Computed values

Calculations on SrTi2ZrO6 [P4/mmm] (at 16 GPa) with GGA-PBE yield an electronic density of states near the Fermi level (within about 0.2 eV) of 0.465 states/eV per atom and a largest local magnetic moment (spin contribution) of 0.000 μB.